melt-quenched amorphous InGaZnO4 (quench rate 270 K/ps), Ga atom (with a share of the trapped electrons; neighbours O at 1.89, 1.92, 2.09 and 2.28 Å; nearest metal In at 3.01 Å; 1.72 Å from the defect) at an O vacancy (charge 0; the missing O was bonded to 2 In and 1 Ga; nearest metals Ga at 1.7 Å, In at 2.0 Å, In at 2.5 Å, Zn at 2.9 Å and In at 3.0 Å) by r²SCAN (remark: such values missed their lab check; a learned potential made the glass) → ⁷¹Ga quadrupole coupling constant (C_Q) 16.9 MHz, quadrupolar asymmetry 0.41